Computed values

formula, symmetry, method, mixing enthalpy with respect to R3m Ga2AsSb and R3m Al2AsSb [meV atom⁻¹]
ordered Al0.75Ga0.25As0.5Sb0.5, Pm, AM05, 2.388